ωB97M-V/C-PCM//B3LYP-D4 gives water attack on the B-N bond of the boron nitride model cluster B(NH2)(OH)-NHB(NH2)2, facilitated by H3PO4, in aqueous solution (3 additional explicit water molecules, 1 M etchant, associative mechanism) (remark: this method missed its lab check; probably overstates the barrier, as another protonated group would leave first) a Gibbs energy barrier at 25 °C (largest rise from the reactants or any minimum reached first) of 55.5 kJ/mol and a log10 of the Eyring rate per bond in s⁻¹ (25 °C, 1 mol/L of etchant) of 3.1.
DD-PBE0 on HSE06 geometries gives Hf-site Ga complexed with Hf-site Y in ordered Hf0.5Zr0.5O2 (space group Pc, monoclinic) (polar orthorhombic phase, alternating Hf/Zr (001) layers, charge state -1, S = 1/2, approximately C1 symmetry) (remark: a lower, rearranged state exists) a net spin on all the Ga atoms of -0.01 electrons, a net spin on all the Hf atoms of 0.00 electrons, a net spin on all the O atoms of 1.02 electrons, a net spin on all the Y atoms of 0.00 electrons and a net spin on all the Zr atoms of -0.01 electrons.
r2SCAN ΔSCF on HSE06 geometries predicts that an N atom (bonded to 3 Si at 1.66 to 1.73 Å; 2.3 Å from the defect's centre; 3.9 Å into the amorphous Si3N4 from the interface at the N face (000-1) of GaN) at an N vacancy (charge -1; 4.0 Å into the amorphous Si3N4 from the interface at the N face (000-1) of GaN) in a stack of Si3N4 on the polar faces of GaN (remark: atoms' shifts narrowly missed their lab check; one small model of the interface; a bond of the stack has broken; includes this model's interface dipole) has a core-level N 1s binding-energy shift (relative to the mean line inside the GaN without the defect) of -0.73 eV.
optB88-vdW//rev-vdW-DF2 predicts that AlH2I_ads → AlH2_ads + I_ads on aluminum-terminated NiAl(100) (remark: this method puts whole depositions too far uphill) has a reaction energy (each species adsorbed separately) of -0.33 eV.
r2SCAN predicts that an In atom (bonded to 6 O; to 5 O without the defect; 3.64 Å from the defect) at interstitial H (charge -1; as a hydroxyl; nearest metals Zn at 2.5 Å, Ga at 2.7 Å, Zn at 2.7 Å, In at 2.9 Å and In at 2.9 Å) in non-crystalline In–Ga–Zn oxide with [In]:[Ga]:[Zn] = 2:1:3 (remark: not checked against measurements; a learned potential made the glass; it may ionize in a larger cell; metals trap two of the electrons, and in HSE06 such forms are almost never as stable as charge +1; includes a lasting rearrangement of the glass; without the cell's charged background, about 0.2 eV higher per unit of positive charge; with the core hole its sign may differ) has an initial-state In 1s binding-energy shift (relative to its element's mean in the defect-free film) of -0.37 eV and an initial-state In 1s binding-energy shift (relative to the same atom without the defect) of -0.34 eV.
HSE06 predicts that a Si atom (bonded to 1 H at 1.56 Å and 3 Si at 2.30 to 2.37 Å; bonded to the added H; 2.7 Å into the Si from the interface) at interstitial H (charge +1; 2.2 Å into the Si from the interface) in a stack of Si3N4/Si(001) interface (remark: one small model of the interface) has an intrinsic-atomic-orbital (IAO) charge of Si (ground state) of 0.07 e.
RPBE on rescaled r2SCAN geometries gives a freestanding [001]-oriented nanowire, 1.54 nm in diameter, of hafnium disilicide (HfSi2) (space group Cmcm, orthorhombic) (42 atoms per unit cell, composition Hf14Si28, T = 300 K, transport along the wire axis) (remark: not checked against measurements; partly reconstructed from the ideal cut) a ballistic conductance (Fermi level shifted by -0.2 eV) of 9.06 G₀, a ballistic conductance (Fermi level shifted by -0.1 eV) of 7.47 G₀, a ballistic conductance (Fermi level shifted by +0.1 eV) of 5.11 G₀ and a ballistic conductance (Fermi level shifted by +0.2 eV) of 6.39 G₀.
RPBE + harmonic transition-state theory on rescaled rev-vdW-DF2 geometries and vibrations predicts that N out-diffusion at the W(100) surface (θ_N = 1.2 nm⁻², IS: lowest subsurface minimum at depth ≤ 2.15 Å, FS: lowest on-surface minimum) (remark: the same calculation in rev-vdW-DF2 missed its lab check) has a log10 of the rate constant in s⁻¹ (200 °C) of -7.8, a log10 of the rate constant in s⁻¹ (300 °C) of -4.2 and a log10 of the rate constant in s⁻¹ (400 °C) of -1.6.
PBEsol gives diffusion of the N vacancy along the Σ5 (210)[001] symmetric tilt grain boundary in rock-salt TiN (remark: not checked against measurements) a migration barrier (along [001]) of 2.50 eV, a migration barrier (along [1-20]) of 2.67 eV, a migration barrier in the easiest direction minus the bulk's of -1.21 eV and a migration barrier in the easiest direction minus the bulk's, plus the segregation energy of -1.23 eV.
RPBE//rev-vdW-DF2 predicts that CH3O/Ru(0001) precovered with p-cymene at a density of 0.6 nm⁻² (1.59 nm² cell, cymene: p-cymene) (remark: the same calculation in rev-vdW-DF2 missed its lab check on clean surfaces) has a formation energy (against CH4(g), H2O(g) and H2(g)) of 1.28 eV.
B2GP-PLYP-D3(BJ)//ωB97X-D3(BJ) predicts that the gas-phase dissociative ionization e⁻ + Hf(NMe2)2(OMe) → Hf(NMe2)(OMe) + NMe2⁺ (rearranged) + 2 e⁻ (remark: not checked against measurements) has a thermochemical threshold energy at 0 K of 9.49 eV.
PBEsol ΔSCF on r2SCAN+rVV10 geometries predicts that an F atom (bonded to S, and to Ni of the surface) of intact adsorbed SF4 on bare NiSi(010), in the setting Pnma, whose b is the shortest axis (coverage 0.89 per nm²) (remark: not checked against measurements; the thin slab distorts; the surface is metastable, as it has a lower form; at best metastable, as a reacted form is lower) has a core-level F 1s binding-energy shift (relative to F bonded to S in gaseous SF4, 1.66 Å from its heavy neighbour, after adding the adsorbate-free surface's work function) of -4.12 eV.
harmonic transition-state theory on rev-vdW-DF2 gives the dissociation of adsorbed SiCl4 into adsorbed SiCl3 and adsorbed Cl on the Si-terminated (011) surface of MnP-type RhSi (b < a < c setting) precovered with 20.2 Rh per nm² (surface cell area 1.58 nm²) (remark: this method missed its lab check on clean surfaces' barriers; the saddle is mainly another motion than the bond's breaking; may be too fast, as any rise to the separated fragments isn't counted) a log10 of the forward rate constant in s⁻¹ (200 °C) of 11.2, a log10 of the forward rate constant in s⁻¹ (300 °C) of 11.4, a log10 of the forward rate constant in s⁻¹ (400 °C) of 11.6 and a log10 of the reaction probability per collision from the gas (300 °C) of 0.0.
r2SCAN on r2SCAN+rVV10 geometries gives a surface O atom (bonded to H and Hf, and to Al of the adsorbate; donating an H bond to O; level with the adsorbate-free surface's top heavy atom) beside intact adsorbed Al(NMe2)3 on hydroxylated monoclinic HfO2(-111), with 2.3 terminal OH and 2.3 bridging OH per nm² (coverage 0.76 per nm²) a Bader charge of O (ground state) of -1.45 e and a Bader charge of O (with the core hole, counting its charge) of -0.94 e.
transition-state theory on r2SCAN+rVV10 gives an individual copper adatom on the surface of monolayer 1T-PtS2 (remark: this method missed its lab check on barriers; may depend on the cell and k-mesh) a rate per path of hopping in the easiest direction (25 °C) of 8.3e+07 s⁻¹, a rate per path of hopping in the easiest direction (100 °C) of 6.4e+08 s⁻¹, a rate per path of hopping in the easiest direction (250 °C) of 6.5e+09 s⁻¹ and a rate per path of hopping in the easiest direction (400 °C) of 2.3e+10 s⁻¹.
r2SCAN ΔSCF predicts that an In atom (neighbours O at 2.02, 2.04, 2.16 and 2.38 Å; H at 1.78 Å; nearest metal Zn at 3.11 Å; 1.78 Å from the defect) at an O vacancy holding two H (charge 0; as two H on metals; the missing O was bonded to 3 In; nearest metals In at 2.1 Å, In at 2.2 Å, In at 2.2 Å, In at 3.0 Å and In at 3.4 Å) in amorphous In-Ga-Zn oxide (In:Ga:Zn = 4:1:1) (remark: not checked against measurements; a learned potential made the glass) has a core-level In 3d binding-energy shift (relative to its element's mean in the defect-free film) of -0.11 eV.
rev-vdW-DF2//r2SCAN+rVV10 predicts that the reaction H* + H* → H2(g) (recombinative desorption) at two top atoms that face each other across a trough (Al-H and N-H) on otherwise clean AlN(10-10) (1.23 nm² cell) (remark: r2SCAN+rVV10 missed its lab check on barriers) has an activation barrier of 1.07 eV, a reverse barrier (from the adsorbed products) of 0.02 eV and an overall barrier (largest rise from any state to a later one, desorption included) of 1.26 eV.
rev-vdW-DF2//r2SCAN+rVV10 gives the etch step (*As)2(*AsBr)GaBr → the surface without it + GaBr(g) (GaBr leaving; once the site has reacted with 1 Br2) on clean In0.5Ga0.5As(110) slab (1.46 nm² surface cell) (remark: not checked against measurements; the alloy is an ordered stand-in) a reaction energy (to the separated products) of 2.20 eV.
ωB97M-V/C-PCM//B3LYP-D4 predicts that the aqueous cleavage of the Si-O bond of Si(OH)F2-OH by HF2⁻ with NH4⁺ (reactants plus 3 explicit H2O, preformed etchant complex conc. 1 M, associative mechanism) (remark: this method missed its lab check; the change with temperature is unreliable) has a log10 of the Eyring rate per bond in s⁻¹ (80 °C, 1 mol/L of preassociated etchant) of 7.1.
HISS predicts that Al on Ga's site with added F near the interface of amorphous HfO2 on amorphous InGaZnO4 (6.4 Å into the amorphous InGaZnO4 from interface 1) (remark: one site in one model; not checked against measurements) has a binding energy (positive if bound) relative to a free F atom (Fermi level at the VBM of amorphous InGaZnO4) of 0.53 eV, a binding energy (positive if bound) relative to a free F atom (Fermi level at mid-gap of amorphous InGaZnO4) of 2.30 eV and a binding energy (positive if bound) relative to a free F atom (Fermi level at the CBM of amorphous InGaZnO4) of 4.08 eV.
PBEsol gives an individual tungsten adatom on a two-monolayer pseudomorphic silver film on Mo(110) (remark: not checked against measurements; the adatom is metastable, as it's lower once it enters or rearranges the surface; it may sink or react before it hops; the added element's arrangement is assumed) a barrier for exchange with a surface atom of 0.719 eV.
r2SCAN predicts that an In atom (bonded to 6 O; 3.92 Å from the defect) at an O vacancy (charge +2; the missing O was bonded to 4 In; nearest metals In at 2.5 Å, In at 2.6 Å, In at 2.7 Å, In at 2.8 Å and Ga at 2.9 Å) in amorphous In-Ga oxide (In:Ga = 3:1) (remark: not checked against measurements; a learned potential made the glass; without the cell's charged background, about 0.2 eV higher per unit of positive charge; with the core hole its sign may differ) has an initial-state In 1s binding-energy shift (relative to its element's mean in the defect-free film) of 0.16 eV and an initial-state In 1s binding-energy shift (relative to the same atom without the defect) of 0.13 eV.
r2SCAN on HSE06 geometries predicts that O-site C complexed with O-site C in alpha-aluminium oxide (space group R-3c, rhombohedral) (charge +1, spin 1/2, about C1 symmetry, nucleus: Al with 5 O at 1.86 to 1.97 Å and 1 C at 2.04 Å, 2.78 Å from the atom with the most spin) (remark: the isotropic part lacks core polarization) has an isotropic ²⁷Al hyperfine coupling a of 114 MHz and an axial ²⁷Al hyperfine coupling b (A∥ = a + 2b) of 7.61 MHz.
RPBE//r2SCAN+rVV10 gives the reaction 1/2 S2(g) → S(surface) on initially bare Ge(100), with buckled dimers (p(2×2)), after adsorbing 9.4 S per nm² (1.28 nm² cell) (remark: r2SCAN+rVV10 missed its lab check on metals; a rebuilt layer, which a real surface needn't reach) a mean reaction energy (from zero up to this coverage) of -1.19 eV and a mean reaction energy (from 6.2 per nm² up to this coverage) of -0.83 eV.